Simulation summary

crystal & symmetry & theory & result \\
\hline
orthorhombic Sc$_{3}$Zr$_{2}$Al$_{3}$ & Immm, orthorhombic & r2SCAN & unscreened plasma energy of free electrons 3.19 eV; least unscreened plasma energy over polarisations 2.82 eV; lowest plasmon 14.80 eV; plasmonic quality −ε1/ε2 at 633 nm 0.11; sunlight absorbed by an opaque piece 42 %; daylight through a 10 nm film 23 % \\
hexagonal CaFe$_{3}$Si$_{2}$ & P6/mmm, hexagonal & r2SCAN & unscreened plasma energy of free electrons 2.33 eV; least unscreened plasma energy over polarisations 2.19 eV; lowest plasmon 17.20 eV; plasmonic quality −ε1/ε2 at 633 nm 0.11; sunlight absorbed by an opaque piece 44 %; daylight through a 10 nm film 28 % \\
trigonal Mg$_{2}$IrGa$_{6}$ & P$\bar{3}$m1, trigonal & r2SCAN & unscreened plasma energy of free electrons 4.91 eV; least unscreened plasma energy over polarisations 4.26 eV; lowest plasmon 14.90 eV; plasmonic quality −ε1/ε2 at 633 nm 0.28; sunlight absorbed by an opaque piece 35 %; daylight through a 10 nm film 18 % \\
orthorhombic MgZnGa & Amm2, orthorhombic & r2SCAN & unscreened plasma energy of free electrons 6.81 eV; least unscreened plasma energy over polarisations 6.43 eV; lowest plasmon 12.98 eV; plasmonic quality −ε1/ε2 at 633 nm 0.46; sunlight absorbed by an opaque piece 25 %; daylight through a 10 nm film 14 % \\
tetragonal Sr$_{2}$PtZn$_{3}$Al$_{4}$ & P$\bar{4}$m2, tetragonal & r2SCAN & unscreened plasma energy of free electrons 5.34 eV; least unscreened plasma energy over polarisations 4.20 eV; lowest plasmon 12.53 eV; plasmonic quality −ε1/ε2 at 633 nm 0.43; sunlight absorbed by an opaque piece 35 %; daylight through a 10 nm film 29 % \\
cubic CaPtBi & F$\bar{4}$3m, cubic & r2SCAN+rVV10 & unscreened plasma energy of free electrons 4.55 eV; lowest plasmon 1.12 eV; width of clear window above plasmon 0.00 eV; sunlight absorbed by an opaque piece 53 %; daylight through a 10 nm film 51 %; mean interband ε2 from 800 to 2500 nm 7.8 \\
monoclinic ordered Ta$_{0.5}$Nb$_{0.5}$Si$_{2}$ & C2/m, monoclinic & r2SCAN & unscreened plasma energy of free electrons 5.57 eV; least unscreened plasma energy over polarisations 4.80 eV; lowest plasmon 20.46 eV; sunlight absorbed by an opaque piece 47 %; daylight through a 10 nm film 23 %; width of hyperbolic range 0.00 eV \\
tetragonal Sc$_{3}$GeN & P4/mbm, tetragonal & r2SCAN & unscreened plasma energy of free electrons 3.08 eV; lowest plasmon 15.38 eV; sunlight absorbed by an opaque piece 56 %; daylight through a 10 nm film 41 %; width of hyperbolic range 0.00 eV; mean interband ε2 from 800 to 2500 nm 18 \\